boron nitride (BN) (P6_3mc), wurtzite phase, under pure shear stress on the (0001) plane in the [1-100] direction; r2SCAN meta-GGA; length of the most stretched B–N bond at 0% shear strain: 1.561 Å; length of the most stretched B–N bond at 1.4% shear strain: 1.567 Å; length of the most stretched B–N bond at 3.5% shear strain: 1.576 Å; length of the most stretched B–N bond at 7% shear strain: 1.593 Å; length of the most stretched B–N bond at 10.5% shear strain: 1.612 Å; length of the most stretched B–N bond at 14% shear strain: 1.633 Å
gaseous GeF2I2, name: difluorodiiodogermane; binary-encounter-Bethe (BEB) theory on G0W0 levels//ωB97X-D3(BJ) (remark: not checked against measurements); Maxwellian electron-impact ionization rate coefficient at Te = 2 eV: 4.2e-16 m³/s; Maxwellian electron-impact ionization rate coefficient at Te = 3 eV: 3.5e-15 m³/s; Maxwellian electron-impact ionization rate coefficient at Te = 5 eV: 2.3e-14 m³/s; Maxwellian electron-impact ionization rate coefficient at Te = 10 eV: 1.1e-13 m³/s